Simulation summary

| crystal | symmetry | functional | result |
|---|---|---|---|
| Zr6Co23 | Fm-3m | r2SCAN | mean energy of a set of vacancies 2.01 eV |
| Sc2AsSe | P6_3/mmc | r2SCAN+rVV10 | shear modulus 61 GPa; Young's modulus 150 GPa |